Simulation summary

DFT (r2SCAN) predicts that Al1 In2 Zr1 (space group I4/mmm, no. 139) (on the lattice of ZrIn2Ga) has an in-plane ρ0 × λ (⊥ c) of 17.74 10⁻¹⁶ Ω m² and a (ρλ)_c of 18.74 10⁻¹⁶ Ω m².